Simulation summary

1. SrNi5P2 (space group Immm), (100) surface, 9.1 Å film: r²SCAN density of states within about 0.2 eV of the Fermi level 0.654 states/eV per atom
2. Ti3Ni5 (space group P4/mmm), (110) surface, 10.8 Å film: vdW-DF3-opt2 density of states within about 0.2 eV of the Fermi level 0.763 states/eV per atom
3. CdInGaSe2Te2 (space group C2), neutral Ga-on-In antisite, 35-atom cell: LC-ωPBE+SOC calculated widest gap near the Fermi level 5.887 eV, calculated gap between filled and empty levels 5.887 eV
4. hexagonal GaNiLa (space group P63/mmc), (11-20)-oriented surface, 4.3 Å film: HSE06 density of states within about 0.2 eV of the Fermi level 0.696 states/eV per atom
5. rhombohedral SnGe3 (space group R-3m), neutral Sn-on-Ge antisite (site 3 of 3), 32-atom cell: SCAN+rVV10 density of states within about 0.4 eV of the Fermi level 0.077 states/eV per atom
6. Sc3NiAu2 (space group P4/mmm), Cu substituting for Au, 1 in 8: GGA-PBEsol density of states within about 0.4 eV of the Fermi level 0.784 states/eV per atom
7. rhombohedral W6Ti (space group R-3): r²SCAN volume 15.9 Å³/atom
8. rhombohedral HgMnSe2 (space group R-3m), (11-20)-oriented surface, 10.0 Å film: GGA-PBEsol calculated band gap 0.00 eV